Crystal & Symmetry & Method & Remark & Result \\
\hline
hexagonal InNi$_2$Ba & P6$_3$/mmc & r2SCAN & - & single-crystal elastic constant C11 125 GPa; single-crystal elastic constant C12 74.9 GPa; single-crystal elastic constant C13 22.7 GPa; single-crystal elastic constant C33 84.4 GPa; single-crystal elastic constant C44 11.5 GPa \\
Ce5C2Cl9 & P-1 & r2SCAN+U & - & computed minimum direct band gap 1.58 eV \\
orthorhombic In$_4$Au$_2$Sr & Cmmm & r2SCAN & - & Au 5d PDOS per atom integrated over occupied states 9.7; occupied Au 5d band centre relative to E$_F$ -4.77 eV; In 5s PDOS per atom integrated over occupied states 1.3; occupied In 5s band centre relative to E$_F$ -5.13 eV; In 5p PDOS per atom integrated over occupied states 2.0; occupied In 5p band centre relative to E$_F$ -3.59 eV \\
orthorhombic Ga$_2$Nb$_3$Ta & Cmmm & r2SCAN & - & unscreened intraband plasma energy 3.80 eV; minimum unscreened ħω_p over polarizations 3.42 eV; energy of the lowest plasmon mode 19.39 eV; absorptance averaged over the solar spectrum in the opaque limit 40 %; fraction of daylight transmitted by a 10-nm-thick film 17 %; width of the energy range where the principal components of Re ε differ in sign 0.00 eV \\
monoclinic PrLa$_2$K$_3$S$_6$ & C2/m & r2SCAN+rVV10 shifted to the HSE06 gap & 4f levels left out & direct optical absorption onset E$_{onset}$ at 1 μm⁻¹ 3.66 eV; computed absorption onset energy minus bandgap 0.30 eV; direct optical absorption onset E$_{onset}$ at 10 μm⁻¹ 3.77 eV; α$_{direct}$ at λ = 589 nm 0.00 per μm; maximum theoretical PV efficiency for a 0.5-micrometer-thick absorber (direct absorption only) 0.8 % \\
Pt2RhSb & Cmmm & r2SCAN & - & ε′(633 nm) 13; imaginary part of the dielectric function at 633 nm 36 \\
orthorhombic Sn$_2$MgBa$_3$ & Ibam & r2SCAN & - & convex hull distance ΔE$_{hull}$ 82 meV/atom; cohesion energy 3.04 eV atom⁻¹; density ρ 4.60 g/cm^3; formation energy with SOC -0.654 eV atom⁻¹ \\
rhombohedral Os$_3$CeTl$_2$O$_{12}$ & R$\bar{3}$m & r2SCAN & - & N(E$_F$) with SOC 0.39 per eV per atom \\
cubic ThMnRa$_2$O$_6$ & Fm$\bar{3}$m & r2SCAN+U & - & magnetic moment 0.00 μB per atom \\
monoclinic Al$_4$Zn$_2$Zr$_3$ & C2/m & r2SCAN & - & unscreened intraband plasma energy 3.74 eV; minimum unscreened ħω_p over polarizations 2.41 eV; energy of the lowest plasmon mode 16.08 eV; absorptance averaged over the solar spectrum in the opaque limit 48 %; fraction of daylight transmitted by a 10-nm-thick film 27 %; width of the energy range where the principal components of Re ε differ in sign 0.00 eV \\
MgRuGa2 & Cmcm & r2SCAN & - & mean Bader effective charge Q$_B$ of Mg 1.58 e; mean Bader effective charge Q$_B$ of Ru -1.41 e; mean Bader effective charge Q$_B$ of Ga -0.09 e \\
monoclinic C$_{14}$H$_{16}$O$_2$ & P2$_1$ & r2SCAN+rVV10 & - & electron effective mass for density of states calculations 7.0 m0; effective density of states for electrons at T = 300 K 4.6e+20 cm^-3; energy separation to the next conduction band 0.11 eV; effective mass (holes) 6.6 m0; m*$_{DOS}$,h 6.9 m0; valence-band effective DOS at 300 K 4.6e+20 cm^-3 \\